Computed values

With r2SCAN meta-GGA, we obtain for cubic LiMgPtSn (space group F$\bar{4}$3m, cubic) a wavelength at the reflectance minimum of 570 nm and a reflectance at the dip of 6 %.
With r2SCAN meta-GGA, we obtain for tetragonal Au$_{2}$TiAl (space group P4/mmm, tetragonal) a wavelength at the reflectance minimum of 720 nm and a reflectance at the dip of 50 %.
With r2SCAN meta-GGA, we obtain for orthorhombic Y$_{2}$Ru$_{2}$Al (space group Immm, orthorhombic) a wavelength at the reflectance minimum of 530 nm and a reflectance at the dip of 49 %.
Calculations on monoclinic Ta$_{2}$Se$_{2}$S (space group P2$_{1}$/m, monoclinic) with r2SCAN meta-GGA yield a wavelength at the reflectance minimum of 700 nm and a reflectance at the dip of 31 %.